First-principles data

1. ScI3 (space group Cmcm): DFT-LDA (remark: doubtful: it relaxed to a cell whose proportions differ from the given one's by over 8%) ΔE relative to P63/m -12.68 meV atom⁻¹